First-principles data

At the HSE06 level, N on O's site in amorphous In-Ga oxide (In:Ga = 1:1) (at an O site originally bonded to Ga at 1.85 Å, Ga at 1.88 Å, Ga at 2.04 Å) (remark: a learned potential made the glass; not checked against measurements, and a related check on crystals missed; a single hole may be bound too weakly; one site in one model) shows an effective correlation energy U of -0.61 eV.

According to HSE06 (relaxed in HSE06), a peroxide defect (q = +2) formed by hole self-trapping in amorphous In-Ga oxide with In:Ga = 1:2 (mean over sites at the top of the valence band) (remark: a learned potential made the glass; not checked against measurements, and a related check on crystals missed) has an effective correlation energy U of -0.79 eV.